First-principles data

Task: estimate the r²SCAN+rVV10 result for neutral nickel on the antimony site (site 2 of 3) in Nb₃Ni₅Sb₅ [C2, #5] (26-atom supercell, referenced to the pure elements).
Answer: formation energy 3.94 eV

Q: What does DFT-HSE06 give for the (112̄0) surface plane of Sc₂SbTe [R3m, #160] (film 8.1 angstroms in thickness)?
A: The electron work function is 3.69 eV.

Q: What does DFT-r2SCAN give for Rb₂TeO₂F₄ [I4/m, #87]?
A: The average electron effective mass is 0.88 mₑ.

Q: What does DFT-HSE06 give for the (100) surface plane of LiGdO₂ [Pnma, #62] (film 11.3 angstroms in thickness)?
A: The ionization potential is 6.67 eV.

Task: estimate the DFT-PBEsol result for the (11-20) surface of NbInS2 [P-6m2] (9.8 Å film).
Answer: surface energy 1.19 J/m²

Q: What does DFT-r2SCAN give for sulfur-site selenium (site 3 of 4) in In₅S₇ [C2/m, #12] (sublattice concentration 1/21)?
A: The ΔE_sub is 0.19 eV.

Q: What does r²SCAN+SOC give for Ca2HfO4 [Pbam]?
A: The volume per atom is 13.1 Å^3/atom.

Q: What does DFT-PBEsol give for the (11-20) surface of Au2Sb [P63/mmc] (4.2 Å film)?
A: The calculated bandgap is 0.00 eV.

Task: estimate the AM05 result for cadmium-site silver (site 3 of 5) in Cd₅ZnS₅Te [P3m1, #156] (sublattice concentration 1/20) (remark: doubtful: it includes the strain energy of another functional's geometry).
Answer: ΔE_sub 1.42 eV

Q: What does WC give for Ga₆Sn [P4/nbm, #125]?
A: The calculated bandgap is 0.00 eV.

Task: estimate the r²SCAN+SOC result for aluminum-site iridium in AlB₂ [P6/mmm, #191] (sublattice concentration 1/24) (remark: doubtful).
Answer: ΔE_sub 0.95 eV

Q: What does DFT-r2SCAN give for a neutral missing molybdenum atom (site 1 of 7) in Ti₃Mo₁₃ [Amm2, #38] (32 atoms/cell)?
A: The density of electronic states g(E) within roughly 0.4 eV on either side of the Fermi level is 0.713 states/eV per atom.

Q: What does DFT-PBEsol give for the (001) surface plane of MoSi₂O₆ [C2/c, #15] (film 7.3 angstroms in thickness)?
A: The ionization potential is 6.10 eV.

Q: What does vdW-DF give for a neutral missing chlorine atom (next to 1 Mg and 2 Mn) in a sheet of Mg₂MnCl₆ (27 atoms/cell)?
A: The total spin magnetic moment of the cell is 14 μ_B and the maximum local spin moment is 4.623 μ_B.

Q: What does PET-OMAD-S+D3(BJ) (machine-learned potential) give for the neutral zinc self-interstitial in Zn₆S₅Se [C222, #21] (24-atom supercell, referenced to the pure elements)?
A: The formation energy is 3.47 eV.

Q: What does HSE03 give for a neutral missing tantalum atom in TiTa₂Mo₅ [I4/mmm, #139] (32 atoms/cell)?
A: The density of electronic states g(E) within roughly 0.4 eV on either side of the Fermi level is 0.720 states/eV per atom.

Q: What does optB88-vdW give for Ga5N3Se2S [Pmm2] (remark: doubtful: it includes the strain energy of another functional's geometry)?
A: The energy relative to the composition-weighted average of Ga₅N₃Se₃ and Ga₅N₃S₃ in their Pmm2 forms is 16.05 meV/atom.

Q: What does DFT-HSE06 give for iridium-site osmium in skutterudite IrAs₃ (sublattice concentration 1/8)?
A: The calculated maximum bandgap in the neighbourhood of the Fermi energy is 0.656 eV and the calculated E_gap (HOMO-LUMO) is 0.000 eV.

Q: What does DFT-r2SCAN give for tin-site arsenic (next to 2 Si and 2 Sn) in Sn₂GeSi₁₁ [P1, #1] (sublattice concentration 1/4)?
A: The density of electronic states g(E) within roughly 0.4 eV on either side of the Fermi level is 0.180 states/eV per atom.

Q: What does MS0 give for the (001) surface of CaGeO3 [C2/c] (8.0 Å film) (remark: doubtful: it includes the strain energy of another functional's geometry)?
A: The surface energy is 1.04 J/m².

Q: What does SevenNet-0 (machine-learned potential) give for ordered Na₀.₅Li₀.₅O [P6₃/mmc, #194]?
A: The bulk modulus B is 46 GPa.

Task: estimate the DFT-PBEsol result for the (110) surface of PtPd5Ag4 [P4/mmm] (5.9 Å film).
Answer: surface energy 1.64 J/m²

Q: What does SevenNet-0 (machine-learned potential) give for the (112̄0) surface plane of ScAgSn [P6̄m2, #187] (film 11.7 angstroms in thickness)?
A: The surface energy is 0.90 J/m².

Task: estimate the PET-OMat-S (machine-learned potential) result for neutral aluminum on the indium site in ordered In₀.₂₅Al₀.₇₅P₀.₂₅As₀.₇₅ [P3m1, #156] (32-atom supercell, referenced to the pure elements).
Answer: formation energy -0.81 eV

Task: estimate the vdW-DF-cx result for a neutral Ga vacancy (2-fold site) in BaCo2Ga9 [P6/mmm] (24-atom cell, from the pure elements) (remark: doubtful: it includes the strain energy of another functional's geometry).
Answer: formation energy 1.71 eV

Task: estimate the DFT-PBEsol result for neutral carbon in an interstitial position in CaRhAl₁₁ [P1̄, #2] (26 atoms/cell).
Answer: density of electronic states g(E) within roughly 0.4 eV on either side of the Fermi level 0.359 states/eV per atom

Task: estimate the DFT-r2SCAN result for the (112̄0) surface plane of Co₃PdNi [R3m, #160] (film 5.1 angstroms in thickness).
Answer: magnetic moment 1.35 μB/atom

Task: estimate the MACE-MPA-0 (machine-learned potential) result for the (112̄0) surface plane of ordered LaNiGe₀.₅Si₀.₅ [P6̄m2, #187] (film 4.1 angstroms in thickness).
Answer: surface energy 1.14 J/m²

Q: What does DFT-HSE06 give for Rb₂GeBr₂I₂ [I4/mmm, #139]?
A: The calculated smallest direct gap is 1.758 eV.

Task: estimate the DFT-r2SCAN result for Ag₃Cu [R3̄m, #166].
Answer: formation enthalpy 0.07 eV atom⁻¹

Q: What does DFT-PBEsol give for SrCaAuN [Cmcm, #63]?
A: The lowest optical-branch frequency at the BZ center (negative for an imaginary mode) is 43.67 cm-1.

Task: estimate the DFT-PBEsol result for Ru₅Pt [P6̄m2, #187].
Answer: formation enthalpy 0.01 eV atom⁻¹